Compound & Space group & Functional & Remark & Result \\
\hline
SrPb$_5$Te$_6$ & C2/m & DFT (PBEsol) & doubtful & static dielectric constant 93.2 \\
ordered Mg$_{0.5}$Cd$_{0.5}$Se$_{0.5}$Te$_{0.5}$ & Cc & DFT-LDA & - & hole mass (harmonic mean over directions) 0.280 m_e \\